Simulation summary

Crystal & Symmetry & Theory & Result \\
\hline
LiCu2O3 & Pmmn & DFT-r2SCAN & Vzz(Li) -0.19 ×10²¹ V/m²; η of the EFG at Li 0.04; absolute value of eQV_zz/h at the lithium nucleus 0.181 MHz; position of the highest-frequency peak in the lithium NQR spectrum 0.090 MHz; Vzz(Cu) -8.60 ×10²¹ V/m²; η of the EFG at Cu 0.16 \\
Y5Cu2Au & I4/mcm & DFT-r2SCAN & Vzz(Cu) 5.50 ×10²¹ V/m²; η of the EFG at Cu 0.88; absolute value of eQV_zz/h at the copper nucleus 29.2 MHz; position of the highest-frequency peak in the copper NQR spectrum 16.4 MHz \\
MgNi2Ga3 & Cmcm & DFT-r2SCAN & Vzz(Mg) -2.14 ×10²¹ V/m²; η of the EFG at Mg 0.96; absolute value of eQV_zz/h at the magnesium nucleus 10.3 MHz; position of the highest-frequency peak in the magnesium NQR spectrum 2.74 MHz; Vzz(Ni) -1.85 ×10²¹ V/m²; η of the EFG at Ni 0.68 \\
Na3AcBi2Te6 & C2/m & r²SCAN+rVV10 & Vzz(Bi) -1.84 ×10²¹ V/m²; η of the EFG at Bi 0.54; absolute value of eQV_zz/h at the bismuth nucleus 18.8 MHz; position of the highest-frequency peak in the bismuth NQR spectrum 3.06 MHz; Vzz(Ac) 4.14 ×10²¹ V/m²; η of the EFG at Ac 0.27 \\
Mg3RhGa & Pmmn & DFT-r2SCAN & Vzz(Rh) 2.90 ×10²¹ V/m²; η of the EFG at Rh 0.86; Vzz(Ga) -8.80 ×10²¹ V/m²; η of the EFG at Ga 0.83; absolute value of eQV_zz/h at the gallium nucleus 36.4 MHz; position of the highest-frequency peak in the gallium NQR spectrum 20.2 MHz \\
Ca3CuAg3 & C2/m & DFT-r2SCAN & Vzz(Cu) 2.33 ×10²¹ V/m²; η of the EFG at Cu 0.52; absolute value of eQV_zz/h at the copper nucleus 12.4 MHz; position of the highest-frequency peak in the copper NQR spectrum 6.48 MHz \\
Y2Zn2Sn & Cmmm & DFT-r2SCAN & Vzz(Y) -0.82 ×10²¹ V/m²; η of the EFG at Y 0.28; Vzz(Zn) -4.58 ×10²¹ V/m²; η of the EFG at Zn 0.41; absolute value of eQV_zz/h at the zinc nucleus 13.5 MHz; position of the highest-frequency peak in the zinc NQR spectrum 3.93 MHz \\
CaGaGe & Pnma & DFT-r2SCAN & Vzz(Ca) -0.48 ×10²¹ V/m²; η of the EFG at Ca 0.96; absolute value of eQV_zz/h at the calcium nucleus 0.472 MHz; position of the highest-frequency peak in the calcium NQR spectrum 0.091 MHz; Vzz(Ga) 3.81 ×10²¹ V/m²; η of the EFG at Ga 0.80 \\
WMo2Cr3 & Cmmm & DFT-r2SCAN & Vzz(W) -1.61 ×10²¹ V/m²; η of the EFG at W 0.27; Vzz(Mo) 0.32 ×10²¹ V/m²; η of the EFG at Mo 0.23; absolute value of eQV_zz/h at the molybdenum nucleus 0.171 MHz; position of the highest-frequency peak in the molybdenum NQR spectrum 0.051 MHz \\
ScHfAg & Cmcm & DFT-r2SCAN & Vzz(Sc) -2.40 ×10²¹ V/m²; η of the EFG at Sc 0.26; absolute value of eQV_zz/h at the scandium nucleus 12.8 MHz; position of the highest-frequency peak in the scandium NQR spectrum 2.72 MHz; Vzz(Hf) -14.7 ×10²¹ V/m²; η of the EFG at Hf 0.69 \\
Rb2FeGeF6 & Immm & r²SCAN+U & Vzz(Rb) -0.53 ×10²¹ V/m²; η of the EFG at Rb 0.03; absolute value of eQV_zz/h at the rubidium nucleus 1.70 MHz; position of the highest-frequency peak in the rubidium NQR spectrum 0.851 MHz; Vzz(Fe) 20.4 ×10²¹ V/m²; η of the EFG at Fe 0.10 \\
Sr2AgGa3Ge4 & P-4m2 & DFT-r2SCAN & Vzz(Sr) -1.03 ×10²¹ V/m²; η of the EFG at Sr 0.13; absolute value of eQV_zz/h at the strontium nucleus 7.58 MHz; position of the highest-frequency peak in the strontium NQR spectrum 1.26 MHz; Vzz(Ag) -2.88 ×10²¹ V/m²; η of the EFG at Ag 0.00 \\